Computed values

With DFT-HSE06, we obtain for oxygen-vacancy–sulfur complex near the interface of an amorphous HfO₂ film on amorphous In₂O₃ (2.4 Å deep in a-In₂O₃, measured from interface 1) (remark: one site in one model; one charge is only metastable; the glass itself may hold the carrier; the passivant doesn't stay bonded at the defect; a nearby site is lower; a lower state of another sort isn't counted; includes a wider rearrangement of the stack; this method missed its lab check) a transition level above valence band of amorphous In2O3 (+6/+5) of 2.89 eV and a transition level above valence band of amorphous In2O3 (+6/+4) of 2.12 eV.